First-principles data

r2SCAN+rVV10 predicts that a free-standing (112) slab of tetragonal (P42/nmc) ZrO2 with 8 cation layers (Miller indices referred to a 3.6 × 3.6 × 5.2 Å cell, under -3% biaxial strain, clean surfaces) (remark: not checked against measurements; it may have no barrier to the lower form; only metastable) has a mean cation–anion bond length in cation layer 1 (numbered from the surface, average of the two faces) of 2.117 Å, a mean cation–anion bond length in cation layer 2 (numbered from the surface, average of the two faces) of 2.112 Å, a mean cation–anion bond length in cation layer 3 (numbered from the surface, average of the two faces) of 2.163 Å and a mean cation–anion bond length in cation layer 4 (numbered from the surface, average of the two faces) of 2.128 Å. r2SCAN+rVV10 gives a polar o-phase (Pca21) Hf0.5Zr0.5O2 (001) film with 12 layers of metal ions and vacuum on both sides (polarization along c, alternating Hf and Zr planes, 1×2 supercell, 1 O²⁻ moved from the negative to the positive surface per 53 Å² cell) (remark: not checked against measurements) a mean cation–anion bond length in cation layer 1 (numbered from the positively polarized face) of 2.039 Å, a mean cation–anion bond length in cation layer 2 (numbered from the positively polarized face) of 2.134 Å, a mean cation–anion bond length in cation layer 3 (numbered from the positively polarized face) of 2.148 Å, a mean cation–anion bond length in cation layer 4 (numbered from the positively polarized face) of 2.140 Å, a mean cation–anion bond length in cation layer 5 (numbered from the positively polarized face) of 2.140 Å and a mean cation–anion bond length in cation layer 6 (numbered from the positively polarized face) of 2.140 Å. r2SCAN+rVV10 gives a polar o-phase (Pca21) HfO2 (111) film with 4 layers of metal ions and vacuum on both sides (c as the polar axis, uptake of 4 H2O per surface plus transfer of 1 H⁺ from the positive to the negative surface, cell area 45 Å²) (remark: not checked against measurements) a mean cation–anion bond length in cation layer 1 (numbered from the positively polarized face) of 2.138 Å, a mean cation–anion bond length in cation layer 2 (numbered from the positively polarized face) of 2.130 Å, a mean cation–anion bond length in cation layer 3 (numbered from the positively polarized face) of 2.130 Å and a mean cation–anion bond length in cation layer 4 (numbered from the positively polarized face) of 2.131 Å.